DFT results

1. amorphous ternary oxide containing indium and gallium in a mole ratio of 1 to 2, Ga atom (bonded to 4 O; 3.64 Å from the defect) at an O vacancy with two H 3.5 and 4.1 Å away (charge 0; as two H on metals; the missing O was bonded to 1 In and 2 Ga; the metals nearest to the vacant site are Ga at 2.0 Å, In at 2.0 Å, Ga at 2.3 Å, In at 3.0 Å and In at 3.5 Å): LAK on r2SCAN geometries (remark: such values missed their lab check; a learned potential made the glass) quadrupole interaction constant C_Q of the ⁷¹Ga nucleus -19.6 MHz
2. a-InGaZnO (In:Ga:Zn = 1:3:2), Ga atom (bonded to 4 O at 1.80 to 1.86 Å) (the lower in coupling of 2 such), undefected host, quenched structure no. 6: LAK on r2SCAN geometries (remark: such values missed their lab check; a learned potential made the glass) quadrupole interaction constant C_Q of the ⁷¹Ga nucleus -10.3 MHz
3. amorphous ternary oxide containing gallium and zinc in a mole ratio of 1 to 2, Ga atom (bonded to 4 O; 3.96 Å from the defect) at an O vacancy (charge 0; the missing O was bonded to 1 Ga and 2 Zn; nearest metals Ga at 1.5 Å, Zn at 1.5 Å, Zn at 2.1 Å, Ga at 3.2 Å and Zn at 3.4 Å): DFT-r2SCAN (remark: such values missed their lab check; a learned potential made the glass) quadrupole interaction constant C_Q of the ⁷¹Ga nucleus -11.3 MHz, asymmetry parameter of the nuclear quadrupole interaction 0.74
4. amorphous Ga2O3, Ga atom (bonded to 5 O; to 4 O without the defect; 3.74 Å from the defect) at interstitial H (charge -1; as H on metal; nearest metals Ga at 1.5 Å, Ga at 2.4 Å, Ga at 3.1 Å, Ga at 3.2 Å and Ga at 3.3 Å): LAK on r2SCAN geometries (remark: such values missed their lab check; a learned potential made the glass; usually not the lowest form at this charge) quadrupole interaction constant C_Q of the ⁷¹Ga nucleus 18.6 MHz
5. a-InGaZnO (In:Ga:Zn = 2:3:1), Ga atom (bonded to 4 O at 1.79 to 1.99 Å), undefected host, quenched structure no. 6: r2SCAN with semicore states (remark: such values missed their lab check; a learned potential made the glass; the sign means little, as η is near 1) quadrupole interaction constant C_Q of the ⁷¹Ga nucleus -21.3 MHz
6. a-InGaZnO (In:Ga:Zn = 3:2:1), Ga atom (bonded to 4 O; to 5 O without the defect; 2.06 Å from the defect) at an O vacancy (charge +2; the missing O was bonded to 2 In and 1 Ga; nearest metals Ga at 2.1 Å, In at 2.4 Å, In at 2.4 Å, In at 3.5 Å and Ga at 3.7 Å): LAK on r2SCAN geometries (remark: such values missed their lab check; a learned potential made the glass) quadrupole interaction constant C_Q of the ⁷¹Ga nucleus 18.2 MHz
7. amorphous ternary oxide containing indium and gallium in a mole ratio of 1 to 1, Ga atom (bonded to 4 O; 3.90 Å from the defect) at interstitial H (charge -1; as H on metal; nearest metals In at 1.8 Å, In at 2.1 Å, In at 3.1 Å, Ga at 3.3 Å and Ga at 3.3 Å): DFT-r2SCAN (remark: such values missed their lab check; a learned potential made the glass; usually not the lowest form at this charge; includes a lasting rearrangement of the glass) quadrupole interaction constant C_Q of the ⁷¹Ga nucleus 16.3 MHz, asymmetry parameter of the nuclear quadrupole interaction 0.44
8. a-InGaZnO (In:Ga:Zn = 1:4:1), Ga atom (bonded to 4 O; 3.94 Å from the defect) at an O vacancy holding one H (charge -1; as H on metal; the missing O was bonded to 3 Ga; nearest metals Ga at 1.7 Å, Ga at 1.7 Å, Ga at 1.7 Å, Ga at 3.5 Å and Ga at 3.7 Å): LAK on r2SCAN geometries (remark: such values missed their lab check; a learned potential made the glass; metals trap two of the electrons, and in HSE06 such forms are almost never as stable as charge +1; the sign means little, as η is near 1) quadrupole interaction constant C_Q of the ⁷¹Ga nucleus 14.7 MHz
9. amorphous ternary oxide containing gallium and zinc in a mole ratio of 5 to 1, Ga atom (bonded to 5 O; 3.23 Å from the defect) at interstitial H (charge -1; as a hydroxyl; nearest metals Ga at 2.4 Å, Ga at 2.5 Å, Ga at 2.9 Å, Ga at 3.0 Å and Ga at 3.2 Å): DFT-r2SCAN (remark: such values missed their lab check; a learned potential made the glass; metals trap two of the electrons; includes a lasting rearrangement of the glass) quadrupole interaction constant C_Q of the ⁷¹Ga nucleus 20.3 MHz, asymmetry parameter of the nuclear quadrupole interaction 0.57
10. amorphous In-Ga-Zn oxide (In:Ga:Zn = 4:1:1), Ga atom (bonded to 5 O; 3.70 Å from the defect) at an O vacancy (charge +2; the missing O was bonded to 4 In; nearest metals In at 2.2 Å, In at 2.4 Å, In at 2.5 Å, In at 2.7 Å and In at 3.6 Å): DFT-r2SCAN (remark: such values missed their lab check; a learned potential made the glass) quadrupole interaction constant C_Q of the ⁷¹Ga nucleus 11.7 MHz, asymmetry parameter of the nuclear quadrupole interaction 0.67
11. a-InGaZnO (In:Ga:Zn = 10:1:1), Ga atom (bonded to 4 O; 3.39 Å from the defect) at interstitial H (charge -1; as H on metal; nearest metals Zn at 1.9 Å, Ga at 2.0 Å, In at 2.1 Å, In at 3.1 Å and In at 3.1 Å): DFT-r2SCAN (remark: such values missed their lab check; a learned potential made the glass; usually not the lowest form at this charge) quadrupole interaction constant C_Q of the ⁷¹Ga nucleus -19.1 MHz, asymmetry parameter of the nuclear quadrupole interaction 0.87
12. amorphous InGaZnO4 with a low mass density of 5.24 g cm⁻³, Ga atom (bonded to 5 O; 3.87 Å from the defect) at an O vacancy with one H 2.5 Å away (charge -1; as H on metal; the missing O was bonded to 2 In and 2 Zn; the metals nearest to the vacant site are In at 1.7 Å, Zn at 1.8 Å, In at 2.1 Å, Zn at 2.3 Å and Ga at 3.4 Å): LAK on r2SCAN geometries (remark: such values missed their lab check; a learned potential made the glass; it may ionize in a larger cell; metals trap two of the electrons, and in HSE06 such forms are almost never as stable as charge +1) quadrupole interaction constant C_Q of the ⁷¹Ga nucleus -18.0 MHz
13. amorphous Ga-Zn oxide (Ga:Zn = 1:1), Ga atom (neighbours O at 1.85, 1.85 and 1.92 Å; H at 1.54 Å; nearest metal Ga at 3.08 Å; 1.54 Å from the defect) at an O vacancy holding two H (charge 0; as two H on metals; the missing O was bonded to 2 Ga and 1 Zn; nearest metals Ga at 1.7 Å, Ga at 2.9 Å, Ga at 3.1 Å, Zn at 3.6 Å and Ga at 3.7 Å): HSE06 on r2SCAN geometries (remark: such values missed their lab check; a learned potential made the glass; includes a lasting rearrangement of the glass) quadrupole interaction constant C_Q of the ⁷¹Ga nucleus -29.4 MHz, asymmetry parameter of the nuclear quadrupole interaction 0.69
14. amorphous ternary oxide containing gallium and zinc in a mole ratio of 2 to 1, Ga atom (bonded to 4 O; 3.02 Å from the defect) at an O vacancy holding one H (charge +1; as H on metal; the missing O was bonded to 3 Ga; nearest metals Ga at 1.7 Å, Ga at 2.1 Å, Ga at 3.0 Å, Ga at 3.0 Å and Zn at 3.1 Å): LAK on r2SCAN geometries (remark: such values missed their lab check; a learned potential made the glass) quadrupole interaction constant C_Q of the ⁷¹Ga nucleus -13.8 MHz
15. amorphous In-Ga oxide (In:Ga = 1:5), Ga atom (bonded to 4 O; 3.59 Å from the defect) at interstitial H (charge +1; as a hydroxyl; nearest metals Ga at 2.3 Å, Ga at 2.5 Å, Ga at 2.5 Å, Ga at 2.7 Å and Ga at 3.2 Å): DFT-r2SCAN (remark: such values missed their lab check; a learned potential made the glass) quadrupole interaction constant C_Q of the ⁷¹Ga nucleus 23.0 MHz, asymmetry parameter of the nuclear quadrupole interaction 0.57
16. a-InGaZnO (In:Ga:Zn = 3:1:1), Ga atom (bonded to 5 O; 3.94 Å from the defect) at an O vacancy holding one H (charge -1; as H on metal; the missing O was bonded to 2 In and 2 Zn; nearest metals Zn at 1.9 Å, In at 2.2 Å, In at 2.3 Å, Zn at 2.3 Å and Zn at 3.0 Å): HSE06 on r2SCAN geometries (remark: such values missed their lab check; a learned potential made the glass; it may ionize in a larger cell; metals trap two of the electrons, and in HSE06 such forms are almost never as stable as charge +1) quadrupole interaction constant C_Q of the ⁷¹Ga nucleus 14.3 MHz
17. a-InGaZnO (In:Ga:Zn = 1:2:1), Ga atom (bonded to 4 O; 3.18 Å from the defect) at an O vacancy with two H 2.2 and 4.7 Å away (charge +2; as one H on metal and a hydroxyl; the missing O was bonded to 2 In, 1 Ga and 1 Zn; the metals nearest to the vacant site are Zn at 2.0 Å, Ga at 2.1 Å, In at 2.5 Å, In at 2.9 Å and Ga at 3.2 Å): DFT-r2SCAN (remark: such values missed their lab check; a learned potential made the glass) quadrupole interaction constant C_Q of the ⁷¹Ga nucleus 14.5 MHz, asymmetry parameter of the nuclear quadrupole interaction 0.54
18. amorphous ternary oxide containing indium and gallium in a mole ratio of 2 to 1, Ga atom (bonded to 5 O; 2.93 Å from the defect) at interstitial H (charge -1; as H on metal; nearest metals In at 1.8 Å, Ga at 2.5 Å, Ga at 2.8 Å, Ga at 2.9 Å and Ga at 3.0 Å): HSE06 on r2SCAN geometries (remark: such values missed their lab check; a learned potential made the glass; usually not the lowest form at this charge; includes a lasting rearrangement of the glass) quadrupole interaction constant C_Q of the ⁷¹Ga nucleus 24.7 MHz
19. amorphous ternary oxide containing gallium and zinc in a mole ratio of 1 to 5, Ga atom (bonded to 4 O; 3.73 Å from the defect) at interstitial H (charge -1; as H on metal; nearest metals Zn at 1.7 Å, Zn at 1.8 Å, Zn at 2.8 Å, Zn at 3.3 Å and Zn at 3.4 Å): DFT-r2SCAN (remark: such values missed their lab check; a learned potential made the glass; usually not the lowest form at this charge; the sign means little, as η is near 1) quadrupole interaction constant C_Q of the ⁷¹Ga nucleus -10.0 MHz, asymmetry parameter of the nuclear quadrupole interaction 0.98
20. amorphous ternary oxide containing indium and gallium in a mole ratio of 3 to 1, Ga atom (bonded to 4 O; 3.69 Å from the defect) at interstitial H (charge -1; as H on metal; nearest metals In at 1.7 Å, In at 2.1 Å, In at 2.9 Å, Ga at 3.0 Å and In at 3.6 Å): LAK on r2SCAN geometries (remark: such values missed their lab check; a learned potential made the glass; usually not the lowest form at this charge; includes a lasting rearrangement of the glass) quadrupole interaction constant C_Q of the ⁷¹Ga nucleus -20.8 MHz
21. a-InGaZnO (In:Ga:Zn = 5:1:6), Ga atom (bonded to 5 O; 3.39 Å from the defect) at an O vacancy holding one H (charge -1; as H on metal; the missing O was bonded to 2 In and 2 Zn; nearest metals Zn at 1.8 Å, In at 1.9 Å, In at 1.9 Å, Zn at 2.5 Å and Zn at 3.1 Å): DFT-r2SCAN (remark: such values missed their lab check; a learned potential made the glass; the structure isn't a minimum in HSE06; metals trap two of the electrons, and in HSE06 such forms are almost never as stable as charge +1) quadrupole interaction constant C_Q of the ⁷¹Ga nucleus -26.3 MHz, asymmetry parameter of the nuclear quadrupole interaction 0.36
22. a-InGaZnO (In:Ga:Zn = 2:1:3), Ga atom (bonded to 4 O; 2.71 Å from the defect) at interstitial H (charge -1; as H on metal; nearest metals In at 1.9 Å, In at 2.5 Å, In at 2.5 Å, Zn at 2.5 Å and Ga at 2.7 Å): HSE06 on r2SCAN geometries (remark: such values missed their lab check; a learned potential made the glass; usually not the lowest form at this charge) quadrupole interaction constant C_Q of the ⁷¹Ga nucleus 17.6 MHz